Computed values

crystal, symmetry, method, net magnetic moment μ [μ_B/atom]
Si2O7S, P41212, hybrid DFT (HSE06), 0.00
Mn2Ge3O8, R-3m, r2SCAN+U+rVV10, 0.00
AuAlO2 (gold aluminum oxide), I41/a, r2SCAN+rVV10, 0.00
YPtGe (yttrium platinum germanide), I41md, DFT (r2SCAN), 0.00
Tl3AsSe3, R3m, DFT (PBE), 0.00
Rb3Mn2Pd2F12 (rubidium manganese palladium fluoride), Cmmm, r2SCAN+U, 0.00
TaW2C3 (tantalum tungsten carbide), P63/mmc, DFT (r2SCAN), 0.00
La2PtGe6 (lanthanum platinum germanide), Cm, DFT (r2SCAN), 0.00
Hg2NaO2Cl, Cccm, r2SCAN+rVV10, 0.00
Rb4SnO3 (rubidium tin oxide), P-1, DFT (PBE), 0.00
TlFeS2O8, R-3, r2SCAN+U, 0.00
K2Ge4Se9, P1, DFT (r2SCAN), 0.00
Ti2GeN, P63/mmc, DFT (r2SCAN), 0.00
NaGeO5As, C2/c, DFT (PBEsol), 0.00
CsReCl4, P4/mmm, r2SCAN+rVV10, 0.00
Mg2MnH7 (magnesium manganese hydride), Cmme, DFT (r2SCAN), 0.00